Calculated properties

Task: estimate the GGA-PBE result for a neutral N vacancy in Zr4Al2CN (space group P-3m1) (32-atom cell).
Answer: density of states within about 0.4 eV of the Fermi energy 0.499 states/eV per atom

Q: What does GGA-PBE give for N substituting for O (next to 2 Ti) in Ba3TaTi2O9 (space group P-3m1) (1 in 18) (remark: doubtful)?
A: The density of states within about 0.4 eV of the Fermi energy is 0.142 states/eV per atom.

Task: estimate the PW91 result for ZrCuSiAs (space group P4/nmm, tetragonal) (under +2% of biaxial strain in the (001) plane (on the ordered crystal's own axes)).
Answer: density of states within about 0.4 eV of the Fermi energy 0.205 states/eV per atom

Task: estimate the r²SCAN result for tungsten at the hafnium position (WHf) (site 1 of 2) in ordered Hf0.75Ti0.25N (space group Cmmm, orthorhombic) (16.7% W).
Answer: density of states within about 0.4 eV of the Fermi energy 0.313 states/eV per atom

Q: What does SCAN give for a neutral hafnium vacancy defect (VHf) in ordered Hf0.5Zr0.5N (space group P4/mmm, tetragonal) (under -0.8% of biaxial strain in the (001) plane, 32-atom cell)?
A: The density of states within about 0.4 eV of the Fermi energy is 0.278 states/eV per atom.

Q: What does GGA-PBE give for a neutral titanium vacancy defect (VTi) (site 2 of 2) in Ti4ZnSiC2 (space group P-6m2, hexagonal) (32-atom cell)?
A: The density of states within about 0.4 eV of the Fermi energy is 0.507 states/eV per atom.

Task: estimate the r²SCAN result for a neutral Sb vacancy in CuAl2-type CrSb2 (space group I4/mcm) (24-atom cell).
Answer: density of states within about 0.4 eV of the Fermi energy 0.547 states/eV per atom, spin polarization near the Fermi level 17.95 %, total spin magnetic moment of the cell 24.86 μ_B and max. atomic spin moment m_s 3.418 μ_B

Task: estimate the r2SCAN+rVV10 result for In substituting for Ti in 1T-TiSe2 (space group P-3m1) (1 in 9).
Answer: density of states within about 0.4 eV of the Fermi energy 0.239 states/eV per atom